PBE run on MoCrGe2S2 (P2/m), +3% biaxial strain in the (001) plane finished: density of states within about 0.4 eV of the Fermi level = 0.587 states/eV per atom, largest spin moment on one atom = 1.763 μB
GFN1-xTB (tight binding) run on AlB5N4P2 (Amm2) finished: density of states within about 0.4 eV of the Fermi level = 0.211 states/eV per atom
PBE run on Ta2NbWCo12 (I4/mmm), -0.8% biaxial strain in the (001) plane finished: density of states within about 0.4 eV of the Fermi level = 0.965 states/eV per atom
vdW-DF-cx run on IrO4W (Pmmm) finished: density of states within about 0.4 eV of the Fermi level = 0.473 states/eV per atom
PBEsol run on ClFeO3Sr2 (P4/nmm), uniaxial ε_[110] = +3%, ε_⊥ = 0 (remark: doubtful) finished: density of states within about 0.4 eV of the Fermi level = 0.260 states/eV per atom, spin polarisation near the Fermi level = -54.21 %
r²SCAN+D3(BJ) run on Hf2S2SeTe (Cm) finished: density of states within about 0.4 eV of the Fermi level = 0.153 states/eV per atom
LDA run on Re2Se7TeW2 (Pm) finished: density of states within about 0.4 eV of the Fermi level = 0.175 states/eV per atom
PBEsol run on CoGa2Mn (I4/mmm) finished: density of states within about 0.4 eV of the Fermi level = 0.677 states/eV per atom, largest spin moment on one atom = 2.541 μB